Pt2TaSi3, film with its surfaces parallel to the (010) planes, ~9 Å thick, indexed on the ordered crystal's axes, outermost Ta replaced by V by mBEEF → E_vac − E_F 4.32 eV
Ti4FeRh (P4/mmm), (101) surface, 8.6 Å film by BEEF-vdW → E_vac − E_F 3.47 eV
(110)-oriented CuSc3O surface (Cmcm), 12.5 Å slab by r2SCAN meta-GGA → E_vac − E_F 3.13 eV
TaNbC2 (R3m), (11-20) surface, 4.6 Å film by r2SCAN meta-GGA → E_vac − E_F 3.87 eV
(100)-oriented SnSc5Te5 surface (C2/m), 12.2 Å slab by HSE06 hybrid DFT → E_vac − E_F 3.76 eV
La6In2Sb, (10-10) film, about 8 Å thick (on the ordered crystal's own axes), with Zn for the outermost In by HSE06 hybrid DFT → E_vac − E_F 2.84 eV
(101)-oriented NbZr2Si2 surface (P4/mbm), 11.4 Å slab by r²SCAN+D3(BJ)-ATM → E_vac − E_F 3.61 eV
(110)-oriented In4ZnCa5 surface (P4/mmm), 5.3 Å slab by HSE06 hybrid DFT (remark: doubtful: the cells may differ in a second way, such as a distortion that only some of them made, so their differences needn't come from the stated change) → E_vac − E_F 3.03 eV